Computed values

According to HSE06, Zn_{Cu} in CuInSSe (#24) (1 in 8) has an energy of substitution of 0.50 eV.

According to PBEsol, the (010) face of Cs2K2OsO4 (cesium potassium osmium oxide) (#12) (9.6 Å film) has a theoretical band gap of 0.00 eV.

At the MS-B86bl level, Sn4HgSe5 (C2/m) shows a density of states within about 0.4 eV of the Fermi energy of 0.236 states/eV per atom.

According to PBEsol, ordered Nb3Te0.5Se0.5 (#200) has a bulk modulus B_0 of 180 GPa.

At the r2SCAN+rVV10 level, Cd3S2Te (10-10) (#186) (7.4 Å film) shows a theoretical E_g (direct) of 1.262 eV.

According to rev-vdW-DF2, WMoSTe2Se (#6) has a cell volume per atom of 22.9 Å^3/atom.

According to HISS, ZrSnO4 (zirconium tin oxide) (#15) has a theoretical band gap of 6.21 eV.

According to HSE06, SnSi11 (Pm) has a theoretical largest energy gap near the Fermi level of 0.842 eV and a theoretical HOMO-LUMO energy gap ΔE_HL of 0.842 eV.

At the LDA level, the (110) face of Sc-Ag compound Sc2Ag3 (#139) (7.4 Å film) shows a work function φ of 4.12 eV.

At the HSE06 level, a neutral Ga interstitial in Hf10Ga6C (P-31m) (34-atom cell) shows a density of states within about 0.4 eV of the Fermi energy of 0.508 states/eV per atom.

At the HSE06 level, ZrTaAlC (P63mc) shows an elastic tensor component C33 of 281.4 GPa, an elastic tensor component C44 of 134.9 GPa and a ν_VRH of 0.209.

At the r2SCAN+rVV10 level, silica (#122) shows a theoretical largest energy gap near the Fermi level of 6.547 eV and a theoretical HOMO-LUMO energy gap ΔE_HL of 6.547 eV. In the lab, SiO2 (amorphous) shows a band gap of 8.9 eV (approximate).